Calculations on neutral O_i in alpha-beryllia (Be-rich chemical potentials, 36 atoms per supercell, biaxial ε∥ = +2.4% in (0001)) with MACE-MPA-0 (machine-learned potential) yield a formation energy E_f of 8.70 eV.
With DFT (PBEsol), we obtain for neutral v_Ge (site 2 of 8) in SiGe2 (No. 156) (36-atom cell, Ge-rich growth conditions) (remark: doubtful) a formation energy E_f of 3.13 eV.
With WC, we obtain for neutral Ga_i in GaAlN2 (No. 156) (36-site supercell, all Δμ = 0 relative to the elemental phases) (remark: doubtful: it includes the strain energy of another functional's geometry) a formation energy E_f of 8.74 eV.
With DFT (PBE), we obtain for a neutral P vacancy (site 1 of 2) in Al5P4As (Cm) (30-atom cell, from the pure elements) (remark: doubtful: it includes the strain energy of another functional's geometry) a formation energy E_f of 4.12 eV.
With DFT (PBE), we obtain for a neutral Sb-on-Te antisite (next to 2 Bi and 1 Sb) in a sheet of Bi2InSbTe6 (20-atom cell, from the pure elements) (remark: doubtful) a formation energy E_f of 0.94 eV.
With DFT (r2SCAN), we obtain for neutral v_In in ZB indium(III) arsenide (32-atom cell, In-rich growth conditions) (remark: doubtful: it includes the strain energy of another functional's geometry) a formation energy E_f of 4.33 eV.
With DFT (r2SCAN), we obtain for a neutral C interstitial in Ti4C3N (Pm-3m) (32-atom cell, from the pure elements) a formation energy E_f of 4.11 eV.
With DFT (PBEsol), we obtain for neutral v_Ca in rutile-type calcium dibromide (24-atom cell, Br-rich growth conditions) a formation energy E_f of 1.92 eV.
With PW91, we obtain for neutral Be_Al in Be4CuAl (No. 8) (biaxially strained by -4.5% in the (110) plane, supercell of 36 atoms, pure-element chemical potentials) (remark: doubtful: it includes the strain energy of another functional's geometry) a formation energy E_f of -0.19 eV.
Calculations on neutral v_Se (site 4 of 7) in W2Mo2SSe7 (No. 6) (24-site supercell, all Δμ = 0 relative to the elemental phases) with DFT-LDA (remark: doubtful: it includes the strain energy of another functional's geometry) yield a formation energy E_f of 3.34 eV.
With PET-MAD-S 1.6 (machine-learned potential), we obtain for neutral Ga_i in wurtzite gallium(III) nitride (No. 186) (N-rich chemical potentials, 36 atoms per supercell, biaxial ε∥ = +1% in (0001)) a formation energy E_f of 8.56 eV.
With DFT (PBEsol), we obtain for neutral v_Si (next to 4 Si, 3 Ti and 1 Zr) in ZrTi3Si8 (No. 38) (36-site supercell, all Δμ = 0 relative to the elemental phases) a formation energy E_f of 1.54 eV.